Computed values

formula & functional & remark & dens. [g cm⁻³] & mean bond length ⟨d⟩ [Å] & formation energy per atom [eV atom⁻¹] \\
\hline
amorphous Fe55P17B15Zr13 & DFT-r2SCAN & a learned potential made the glass & 6.648 & 2.557 & -0.278 \\